## cubic Ga₃FeN₄ (space group P4̄3m)
RPA@r²SCAN results
remark: not the ground state
excess enthalpy over a mechanical mixture of F4̄3m GaN and F4̄3m FeN: 50.28 meV per atom